## a-Bi15.8Hf10.1Te10.1O64
r2SCAN+rVV10 results
remark: a learned potential made the glass
density: 7.706 g/cm3
Young's modulus: 52.9 GPa
average cation coordination: 5.19
bond length averaged over all bonds: 2.166 Å
formation energy E_f: -1.98 eV per atom

## a-GeSiTe (atomic ratio Ge:Si:Te = 17:41:42)
r2SCAN+rVV10 results
remark: a learned potential made the glass
density: 4.397 g/cm3
Young's modulus: 38.2 GPa
CN_avg: 3.15
bond length averaged over all bonds: 2.504 Å
formation energy E_f: 0.0893 eV per atom

## a-GeAsSe (atomic ratio Ge:As:Se = 37:20:43)
r2SCAN+D3 results
remark: a learned potential made the glass
energy of formation: -0.0699 eV per atom

## a-In20.8Zn14.6Sn4.2Zr2.1O58.3
DFT-r2SCAN results
remark: a learned potential made the glass
low-frequency dielectric constant: 15.5

## a-GeSbTe (atomic ratio Ge:Sb:Te = 35:16:49)
r2SCAN+rVV10 results
remark: a learned potential made the glass
density: 5.690 g/cm3
Young's modulus: 28.2 GPa
CN_avg: 2.91
bond length averaged over all bonds: 2.758 Å
formation energy E_f: 0.0577 eV per atom

## a-Ta22.4Si4.2La3.6O69.8
DFT-r2SCAN results
remark: a learned potential made the glass
low-frequency dielectric constant: 16.9

## a-Sn17.3Si8Al7.6Zr1.7O65.4
DFT-r2SCAN results
remark: a learned potential made the glass
low-frequency dielectric constant: 10.9

## a-Hf18.2Y18.2O63.6
r2SCAN+rVV10 results
remark: a learned potential made the glass
density: 7.456 g/cm3
Young's modulus: 132 GPa
average cation coordination: 6.49
bond length averaged over all bonds: 2.209 Å
formation energy E_f: -3.82 eV per atom